Calculated properties

With r2SCAN+rVV10, we obtain for 3-atom Co cluster on α-SiO2(101) (cristobalite) with a surface Cl density of 4.9 nm⁻² (lowest heaped or upright form) (remark: may include a change of the surface itself) a min. d(Co–Co), intracluster of 2.25 Å, a shortest distance to a surface O atom of 1.98 Å, a cluster net charge from Bader analysis of 0.50 e, a Hirshfeld net spin population N↑ − N↓ of the cluster of 5.2 μB and a cluster/support interaction energy with the isolated cluster kept at its adsorbed geometry (positive for attraction) of 1.00 eV. Calculations on a 5-atom cobalt nucleus on the clean RuAl(110) surface (lowest flat-lying form) with GGA-PBEsol yield a min. d(Co–Co), intracluster of 2.29 Å, a shortest distance to a surface Al atom of 2.31 Å, a cluster net charge from Bader analysis of -0.80 e, a Hirshfeld net spin population N↑ − N↓ of the cluster of 9.3 μB and a cluster/support interaction energy with the isolated cluster kept at its adsorbed geometry (positive for attraction) of 12.81 eV.